DFT results

crystal; space group; functional; remark; heat of formation [eV/atom]
ScAl2Si2; P-3m1; PBEsol; -; -0.32
Au3PdPt8; C2/m, monoclinic; r2SCAN; -; 0.03
BaNi3Cu2; P6/mmm; r2SCAN; -; 0.08
BaAgGe3; I4mm; rev-vdW-DF2; -; -0.35
Nb2V2C3; R3m; PET-OMAD-S (machine-learned potential); -; -0.52
WTa3CN3; Pm, monoclinic; PET-OMAD-S (machine-learned potential); -; -1.01
In2AlNAs2; I-4m2; r2SCAN; -; -0.23
Hg4PbTe3Se2; C2/m, monoclinic; r2SCAN; -; -0.16
AlCu2Mo; P2/m, monoclinic; HSE06; doubtful: it includes the strain energy of another functional's geometry; 0.09
Zn2Hg3Se2Te3; Imm2, orthorhombic; SevenNet-0 (machine-learned potential); -; -0.35
CuPdSr2As2; P-6m2, hexagonal; PET-MAD-S 1.6 (machine-learned potential); -; -1.02
AlSbO4; Cmcm, orthorhombic; PBEsol; doubtful: two programs disagree under PBEsol; -1.94
InCuAg2; P4/mmm, tetragonal; SCAN; -; 0.03
Ba5Bi2OTe; P4/mmm; HSE06; -; -1.67
GaCuSTe; P-3m1, trigonal; LDA; -; -0.12
Ag2SiSTe2; Cmc21, orthorhombic; optB86b-vdW; doubtful: it includes the strain energy of another functional's geometry; -0.11
Hf3TiN4Br4; Pm; HSE06+D3(BJ); -; -1.86
Al2Ga2Sb3P7; Imm2, orthorhombic; SevenNet-0 (machine-learned potential); -; -0.21
Heusler MnNi2Sb; Fm-3m; PBEsol; -; -0.10
InAuTi4N2; P-6m2, hexagonal; r²SCAN+SOC; doubtful: it includes the strain energy of another functional's geometry; -1.23
SrBa2SeO6; Fm-3m, cubic; PBEsol; -; -2.22
CdAu2GeSe2Te2; Fmm2, orthorhombic; PBEsol; -; -0.10
WSi5C6; P3m1; PET-OMat-S (machine-learned potential); -; -0.07
TiHfMg2N4; P2/m, monoclinic; r2SCAN; -; -1.67